r2SCAN gives MgSc2O4 in Cmce a calculated smallest direct gap of 3.979 eV.

r2SCAN gives In2Ga3N5 in R3m (+1% uniaxial strain along [11-20]) a lattice constant c of 41.00 Å, a density of 6.431 g/cm³, a mean distance to the nearest neighbour of 1.995 Å, a shortest distance from In to its first shell of neighbours of 2.101 Å, a longest distance from In to its first shell of neighbours of 2.176 Å and a mean transverse strain of -0.276 %.

As measured, unstrained PuRh3 (AuCu3 type, Pm-3m) has a band gap of 0 eV (metallic, no gap). HSE06 predicts that PuRh3 in Pm-3m (+2.4% biaxial strain in the (111) plane) has a calculated band gap of 0.00 eV.

r2SCAN predicts that MgCu$_4$P$_2$ in #166 has a density of states within about 0.2 eV of the Fermi level of 0.137 states/eV per atom.